Simulation summary

| Crystal | Symmetry | System | Theory | Remark | Result |
|---|---|---|---|---|---|
| the gas-phase dissociative ionization e⁻ + RhH(OAc)2 → RhH(OAc)⁺ + OAc + 2 e⁻ | - | - | PBE0-D3(BJ)//ωB97X-D3(BJ) | not checked against measurements | thermochemical threshold energy at 0 K 11.82 eV |
| OsAl | Pm-3m | C trapped at a vacancy of Al, C next to 4 Os and 1 Al | r²SCAN | - | shortest C-Os distance 2.04 Å; shortest C-Al distance 2.08 Å; distance of C from the nearest ideal Al site (a vacated one) 1.20 Å |
| aqueous Si-Ge scission with F⁻ as the etching species (SiH2(OH)-Ge(SiH3)3 cluster for SiGe) | - | 3 further explicit waters, etchant at 1 mol/L, an alternative to the lowest path found, direct path with no adduct | ωB97M-V/C-PCM//B3LYP-D4 | this method missed its lab check; ωB97M-V's barriers for Ge and SiGe are far above those from measured etch rates | Gibbs energy barrier at 25 °C (largest rise from the reactants or any minimum reached first) 77.7 kJ/mol |
| ZrO2 on Al2O3 (both amorphous) | - | Al atom (bonded to 5 O at 1.82 to 1.93 Å; 0.4 Å into the amorphous Al2O3 from the interface) in a stack | HSE06 ΔSCF | atoms' shifts narrowly missed their lab check; one small model of the interface; the frozen core made Al's shifts 12% off in test molecules | core-level Al 2p binding-energy shift (relative to the mean line inside the amorphous Al2O3) -0.07 eV |
| amorphous In2O3 | - | O atom (bonded to 3 In; to 4 In without the defect; 3.31 Å from the defect) at an O vacancy holding one H (charge +1; as H on metal; the missing O was bonded to 4 In; nearest metals In at 2.0 Å, In at 2.5 Å, In at 2.6 Å, In at 3.0 Å and In at 3.7 Å) | r²SCAN | not checked against measurements; a learned potential made the glass; without the cell's charged background, about 0.2 eV higher per unit of positive charge; with the core hole its sign may differ | initial-state O 1s binding-energy shift (relative to its element's mean in the defect-free film) 0.07 eV; initial-state O 1s binding-energy shift (relative to the same atom without the defect) -0.06 eV |
| bare Ge(100) in the p(2×2) buckled-dimer reconstruction | - | Zn atom (in C2H5Zn; bonded to C, and to Ge of the surface) of reacted ZnEt2 (split into C2H5Zn (on Ge) and C2H5 (on Ge)), coverage 0.78 per nm² | HSE06 ΔSCF on r2SCAN+rVV10 geometries | not checked against measurements; other products may be lower | core-level Zn 2p3/2 binding-energy shift (relative to Zn bonded to 2 C in gaseous ZnEt2) -1.50 eV |
| homogeneous gas reaction WOCl4 + SiCl2 → WO(SiCl3)Cl3 (bond insertion) | - | - | ωB97X-D3(BJ) | - | reaction entropy at 298 K and 1 bar -169.3 J/(mol K); zero-point contribution to the reaction enthalpy 6.2 kJ/mol |
| methylated amorphous SiO2 (a model of SiOCH), with 2.8 Si-CH3 and 1.4 OH per nm² | - | reaction O-H* + Ru(PhEt)(Et-chd) → O-Ru(PhEt)(Et-chd·H)* (Ru(PhEt)(Et-chd) = (1-ethyl-1,4-cyclohexadiene)(ethylbenzene)ruthenium) at a full inhibitor layer of (dimethylamino)trimethylsilane (bound by SiMe3(NMe2) + H* → SiC3H9* + C2H7N; 0.7 per nm²), 1.45 nm² cell, gas at 10 Pa | transition-state theory on rev-vdW-DF2//r2SCAN+rVV10 | not checked against measurements; a spectator ligand has slipped on or left its metal; crowded by its periodic images; one patch of a glass that a learned potential made; the product can fall back, so it assumes a further step that takes 1 s; the slab may have a lower form; with estimated vibrations | log10 of the net rate per site in s⁻¹, ignoring competing reactions (150 °C) -20.5; log10 of the net rate per site in s⁻¹, ignoring competing reactions (250 °C) -18.0; log10 of the net rate per site in s⁻¹, ignoring competing reactions (350 °C) -17.6 |